At the PBE0-D3(BJ)//ωB97X-D3(BJ) level, the gas-phase dissociative ionization e⁻ + HfMeF → HfMe⁺ + F + 2 e⁻ (remark: not checked against measurements; the spin-orbit correction may lower a closed shell slightly too much) shows a thermochemical threshold energy at 0 K of 13.02 eV.

According to PBE0-D3(BJ)//ωB97X-D3(BJ), the gas-phase dissociative ionization e⁻ + Si(CH2tBu)Cl3 → SiCl3 + CH2tBu⁺ (rearranged) + 2 e⁻ (remark: not checked against measurements) has a thermochemical threshold energy at 0 K of 10.12 eV.

According to r²SCAN-D4//ωB97X-D3(BJ), the gas-phase dissociative ionization e⁻ + CF3COMe → CF3CO + CH3⁺ + 2 e⁻ (parent molecule: 1,1,1-trifluoroacetone) has a thermochemical threshold energy at 0 K of 13.69 eV.

At the PBE0-D3(BJ)//ωB97X-D3(BJ) level, the gas-phase ion-pair formation e⁻ + Rh(hfac) → Rh⁺ + hfac⁻ + e⁻ (hfac: hexafluoroacetylacetonato) (remark: not checked against measurements; a ground state's spin is unsure; an atom's spin-orbit lowering may be too small) shows a thermochemical threshold energy at 0 K of 7.19 eV.

According to r²SCAN-D4//ωB97X-D3(BJ), the gas-phase dissociative ionization e⁻ + GaH2(OtBu) → GaH2 + OtBu⁺ (rearranged) + 2 e⁻ (remark: not checked against measurements) has a thermochemical threshold energy at 0 K of 9.80 eV.

According to r²SCAN-D4//ωB97X-D3(BJ), the process MgI(OH)(g) + e⁻ → Mg(OH)(g) + I⁺(g) + 2e⁻ (remark: not checked against measurements) has a thermochemical threshold energy at 0 K of 13.79 eV.

According to B2GP-PLYP-D3(BJ)//ωB97X-D3(BJ), the gas-phase DEA channel Ni(O2CH)2 + e⁻ → Ni(O2CH) + O2CH⁻ (remark: not checked against measurements; a ground state's spin is unsure) has a thermochemical threshold energy at 0 K of 0.30 eV.

At the ωB97M-V//ωB97X-D3(BJ) level, the gas-phase dissociative ionization e⁻ + SiMe3(iBu) → SiMe3⁺ + iBu + 2 e⁻ (remark: not checked against measurements) shows a thermochemical threshold energy at 0 K of 9.92 eV.

At the B2GP-PLYP-D3(BJ)//ωB97X-D3(BJ) level, the gas-phase ion-pair formation e⁻ + GeCl3(StBu) → GeCl2(StBu)⁺ + Cl⁻ + e⁻ (remark: not checked against measurements) shows a thermochemical threshold energy at 0 K of 7.54 eV.

According to r²SCAN-D4//ωB97X-D3(BJ), the gas-phase dissociative ionization e⁻ + GaMeBr2 → GaMeBr + Br⁺ + 2 e⁻ (remark: not checked against measurements) has a thermochemical threshold energy at 0 K of 15.58 eV.

At the PBE0-D3(BJ)//ωB97X-D3(BJ) level, electron-impact ion-pair formation from gas-phase Al(SiH3)Cl2 giving Al(SiH3)Cl⁺ and Cl⁻ (remark: not checked against measurements) shows a thermochemical threshold energy at 0 K of 8.23 eV.

At the PBE0-D3(BJ)//ωB97X-D3(BJ) level, the gas-phase dissociative ionization e⁻ + SiPh(OMe)2 → Si(OMe)2 + Ph⁺ + 2 e⁻ (remark: not checked against measurements) shows a thermochemical threshold energy at 0 K of 10.48 eV.

At the r²SCAN-D4//ωB97X-D3(BJ) level, the dissociative (e,2e) reaction of gas-phase TaCl4(NC4H8) leading to neutral TaCl4 and structurally rearranged NC4H8⁺ (ligand: pyrrolidino) (remark: not checked against measurements) shows a thermochemical threshold energy at 0 K of 8.63 eV.

According to PBE0-D3(BJ)//ωB97X-D3(BJ), the process MoFCl2(g) + e⁻ → MoFCl(g) + Cl⁺(g) + 2e⁻ (remark: not checked against measurements) has a thermochemical threshold energy at 0 K of 17.02 eV.

According to B2GP-PLYP-D3(BJ)//ωB97X-D3(BJ), the ScI(OH) + I⁻ channel of DEA to gaseous ScI2(OH) (remark: not checked against measurements) has a thermochemical threshold energy at 0 K of 0.95 eV.

According to PBE0-D3(BJ)//ωB97X-D3(BJ), electron-impact ion-pair formation from gas-phase InH2(OH) giving InH(OH)⁺ and H⁻ (remark: not checked against measurements) has a thermochemical threshold energy at 0 K of 9.34 eV.

According to B2GP-PLYP-D3(BJ)//ωB97X-D3(BJ), the gas-phase dissociative ionization e⁻ + AlMe3(py) → AlMe2(py)⁺ + CH3 + 2 e⁻ (py: pyridine) (remark: not checked against measurements) has a thermochemical threshold energy at 0 K of 7.94 eV.

At the CCSD(T)//ωB97X-D3(BJ) level, the gas-phase dissociative electron attachment e⁻ + NsBu2 → CH3CH2CH(CH3)N + CH3CHCH2CH3⁻ (parent molecule: di-sec-butylaminyl radical) (remark: not checked against measurements) shows a thermochemical threshold energy at 0 K of 3.32 eV.

At the ωB97M-V//ωB97X-D3(BJ) level, the gas-phase ion-pair formation e⁻ + MgCl(OMe) → MgCl⁻ + OCH3⁺ (rearranged) + e⁻ (remark: not checked against measurements) shows a thermochemical threshold energy at 0 K of 9.59 eV.

According to PBE0-D3(BJ)//ωB97X-D3(BJ), the gas-phase dissociative ionization e⁻ + Si(NMe2)(OH) → Si(OH)⁺ + NMe2 + 2 e⁻ (remark: not checked against measurements) has a thermochemical threshold energy at 0 K of 10.63 eV.

According to B2GP-PLYP-D3(BJ)//ωB97X-D3(BJ), the gas-phase dissociative ionization e⁻ + ScMe → Sc⁺ + CH3 + 2 e⁻ (remark: not checked against measurements) has a thermochemical threshold energy at 0 K of 8.65 eV.

At the B2GP-PLYP-D3(BJ)//ωB97X-D3(BJ) level, the reaction SeH(CF3)(g) + e⁻ → SeH(g) + CF3⁺(g) + 2e⁻ (remark: not checked against measurements) shows a thermochemical threshold energy at 0 K of 11.69 eV.

According to r²SCAN-D4//ωB97X-D3(BJ), the gas-phase dissociative ionization e⁻ + AlMeBr → AlMe + Br⁺ + 2 e⁻ (remark: not checked against measurements) has a thermochemical threshold energy at 0 K of 15.11 eV.

At the ωB97M-V//ωB97X-D3(BJ) level, the gas-phase dissociative electron attachment e⁻ + SiH(OMe) → Si(OMe)⁻ + H (remark: not checked against measurements) shows a thermochemical threshold energy at 0 K of 2.86 eV.

According to ωB97M-V//ωB97X-D3(BJ), gas-phase negative ion formation via e⁻ + PdF4 → PdF3⁻ + F (remark: not checked against measurements) has a thermochemical threshold energy at 0 K of -3.36 eV.

At the ωB97M-V//ωB97X-D3(BJ) level, the gas-phase DEA channel Se(SiH3)Cl + e⁻ → SeCl + SiH3⁻ (remark: not checked against measurements) shows a thermochemical threshold energy at 0 K of 1.55 eV.

According to B2GP-PLYP-D3(BJ)//ωB97X-D3(BJ), electron-impact ion-pair formation from gas-phase AsClBr2 giving AsClBr⁺ and Br⁻ (remark: not checked against measurements) has a thermochemical threshold energy at 0 K of 7.78 eV.

At the CCSD(T)//ωB97X-D3(BJ) level, the process C3H6(g) + e⁻ → CH3CHCH(g) + H⁺(g) + 2e⁻ (parent molecule: propene) shows a thermochemical threshold energy at 0 K of 18.33 eV.

At the B2GP-PLYP-D3(BJ)//ωB97X-D3(BJ) level, gas-phase negative ion formation via e⁻ + SnH2F → SnH2⁻ + F (remark: not checked against measurements) shows a thermochemical threshold energy at 0 K of 2.72 eV.

According to ωB97M-V//ωB97X-D3(BJ), the gas-phase dissociative electron attachment e⁻ + PO(OMe) → PO + OCH3⁻ (remark: not checked against measurements) has a thermochemical threshold energy at 0 K of 2.86 eV.

According to PBE0-D3(BJ)//ωB97X-D3(BJ), gas-phase BH⁺ production via e⁻ + BH(NH2) → BH⁺ + NH2 + 2e⁻ (remark: not checked against measurements) has a thermochemical threshold energy at 0 K of 14.86 eV.

According to ωB97M-V//ωB97X-D3(BJ), fragmentation of a free IrBr molecule into Ir⁺ + Br⁻ by inelastic electron scattering (remark: not checked against measurements; a ground state's spin is unsure) has a thermochemical threshold energy at 0 K of 8.68 eV.